First-principles data

Compound; Symmetry; Case; Theory; Remark; Result
alpha-uranyl hydroxide; -; hole carriers; HSE06 + SOC; -; "Seebeck coefficient at 600 K and a carrier concentration of 1e+18 cm⁻³ 678 μV K⁻¹; Seebeck coefficient at 600 K and a carrier concentration of 1e+19 cm⁻³ 480 μV K⁻¹; Seebeck coefficient at 600 K and a carrier concentration of 1e+20 cm⁻³ 288 μV K⁻¹; Seebeck coefficient at 600 K and a carrier concentration of 1e+21 cm⁻³ 134 μV K⁻¹"
Ba2Se3S; P1; electrons; HSE06 + SOC; -; "Seebeck coefficient at 600 K and a carrier concentration of 1e+18 cm⁻³ -657 μV K⁻¹; Seebeck coefficient at 600 K and a carrier concentration of 1e+19 cm⁻³ -458 μV K⁻¹; Seebeck coefficient at 600 K and a carrier concentration of 1e+20 cm⁻³ -260 μV K⁻¹; Seebeck coefficient at 600 K and a carrier concentration of 1e+21 cm⁻³ -64 μV K⁻¹"
Ca₂MgBi₂; Cmc2₁; conduction electrons; r²SCAN + SOC; The undoped crystal's own electrons and holes change the coefficient by 10 μV/K or more up to 10¹⁸ per cm³ at 300 K, up to 10¹⁹ at 600 K and up to 10¹⁹ at 900 K, and the second set's often at heavier doping and lower temperature too. Those values hang on the gap, and on giving electrons and holes the same relaxation time. r2SCAN usually makes a gap too narrow. HSE06 gives these bands a gap of 0.20 eV; "Seebeck coefficient at 600 K and a carrier concentration of 1e+18 cm⁻³ -43 μV K⁻¹; Seebeck coefficient at 600 K and a carrier concentration of 1e+19 cm⁻³ -217 μV K⁻¹; Seebeck coefficient at 600 K and a carrier concentration of 1e+20 cm⁻³ -115 μV K⁻¹"
Y₄Te₃S₄; C2/m; conduction electrons; HSE06 + SOC; -; "Seebeck coefficient at 600 K and a carrier concentration of 1e+18 cm⁻³ -663 μV K⁻¹; Seebeck coefficient at 600 K and a carrier concentration of 1e+19 cm⁻³ -466 μV K⁻¹; Seebeck coefficient at 600 K and a carrier concentration of 1e+20 cm⁻³ -276 μV K⁻¹; Seebeck coefficient at 600 K and a carrier concentration of 1e+21 cm⁻³ -94 μV K⁻¹"
CaNbVO₆; P3̄1c; conduction electrons; HSE06 + SOC; The electrons are so heavy that they may hop rather than move in bands, which the calculation assumes; "Seebeck coefficient at 600 K and a carrier concentration of 1e+18 cm⁻³ -840 μV K⁻¹; Seebeck coefficient at 600 K and a carrier concentration of 1e+19 cm⁻³ -642 μV K⁻¹; Seebeck coefficient at 600 K and a carrier concentration of 1e+20 cm⁻³ -443 μV K⁻¹; Seebeck coefficient at 600 K and a carrier concentration of 1e+21 cm⁻³ -244 μV K⁻¹"
copper diphosphide; P2₁/c; conduction electrons; r²SCAN + SOC; The undoped crystal's own electrons and holes change the coefficient by 10 μV/K or more up to 10¹⁸ per cm³ at 900 K, and the second set's often at heavier doping and lower temperature too. Those values hang on the gap, and on giving electrons and holes the same relaxation time. r2SCAN usually makes a gap too narrow. HSE06 gives these bands a gap of 1.52 eV; "Seebeck coefficient at 600 K and a carrier concentration of 1e+18 cm⁻³ -630 μV K⁻¹; Seebeck coefficient at 600 K and a carrier concentration of 1e+19 cm⁻³ -432 μV K⁻¹; Seebeck coefficient at 600 K and a carrier concentration of 1e+20 cm⁻³ -240 μV K⁻¹; Seebeck coefficient at 600 K and a carrier concentration of 1e+21 cm⁻³ -109 μV K⁻¹"
eitelite Na₂Mg(CO₃)₂; -; conduction electrons; r²SCAN + SOC; -; "Seebeck coefficient at 600 K and a carrier concentration of 1e+18 cm⁻³ -616 μV K⁻¹; Seebeck coefficient at 600 K and a carrier concentration of 1e+19 cm⁻³ -418 μV K⁻¹; Seebeck coefficient at 600 K and a carrier concentration of 1e+20 cm⁻³ -227 μV K⁻¹; Seebeck coefficient at 600 K and a carrier concentration of 1e+21 cm⁻³ -79 μV K⁻¹"
NiAs-type magnesium telluride; P6₃/mmc; conduction electrons; r²SCAN + SOC; -; "Seebeck coefficient at 600 K and a carrier concentration of 1e+18 cm⁻³ -488 μV K⁻¹; Seebeck coefficient at 600 K and a carrier concentration of 1e+19 cm⁻³ -293 μV K⁻¹; Seebeck coefficient at 600 K and a carrier concentration of 1e+20 cm⁻³ -120 μV K⁻¹"
niobium dioxide; I4₁/a; conduction electrons; r²SCAN + SOC; The undoped crystal's own electrons and holes change the coefficient by 10 μV/K or more up to 10¹⁹ per cm³ at 600 K and up to 10²⁰ at 900 K, and the second set's often at heavier doping and lower temperature too. Those values hang on the gap, and on giving electrons and holes the same relaxation time. r2SCAN usually makes a gap too narrow. HSE06 gives these bands a gap of 1.27 eV; "Seebeck coefficient at 600 K and a carrier concentration of 1e+18 cm⁻³ -394 μV K⁻¹; Seebeck coefficient at 600 K and a carrier concentration of 1e+19 cm⁻³ -434 μV K⁻¹; Seebeck coefficient at 600 K and a carrier concentration of 1e+20 cm⁻³ -270 μV K⁻¹; Seebeck coefficient at 600 K and a carrier concentration of 1e+21 cm⁻³ -112 μV K⁻¹"
CsAgCl₂; P4/nmm; conduction electrons; HSE06 + SOC; -; "Seebeck coefficient at 600 K and a carrier concentration of 1e+18 cm⁻³ -452 μV K⁻¹; Seebeck coefficient at 600 K and a carrier concentration of 1e+19 cm⁻³ -259 μV K⁻¹; Seebeck coefficient at 600 K and a carrier concentration of 1e+20 cm⁻³ -97 μV K⁻¹"
Ca₂ScTaO₆; P2₁/c; hole carriers; HSE06 + SOC; -; "Seebeck coefficient at 600 K and a carrier concentration of 1e+18 cm⁻³ 817 μV K⁻¹; Seebeck coefficient at 600 K and a carrier concentration of 1e+19 cm⁻³ 619 μV K⁻¹; Seebeck coefficient at 600 K and a carrier concentration of 1e+20 cm⁻³ 422 μV K⁻¹; Seebeck coefficient at 600 K and a carrier concentration of 1e+21 cm⁻³ 240 μV K⁻¹"
ordered Cd₀.₅Zn₀.₅Se; Pmn2₁; hole carriers; r²SCAN + SOC; -; "Seebeck coefficient at 600 K and a carrier concentration of 1e+18 cm⁻³ 576 μV K⁻¹; Seebeck coefficient at 600 K and a carrier concentration of 1e+19 cm⁻³ 380 μV K⁻¹; Seebeck coefficient at 600 K and a carrier concentration of 1e+20 cm⁻³ 204 μV K⁻¹; Seebeck coefficient at 600 K and a carrier concentration of 1e+21 cm⁻³ 83 μV K⁻¹"